- SrCeCu2O4 (C2/m): r2SCAN+U incompressibility 95 GPa
- selenium dioxide (SeO2) (P212121, no. 19): r2SCAN+rVV10 incompressibility 25 GPa
- cesium trifluoride (CsF3) (R-3m, no. 166): r²SCAN incompressibility 22 GPa
- Bi3CdLi3Mg2 (Imm2, no. 44): r2SCAN+rVV10 incompressibility 36 GPa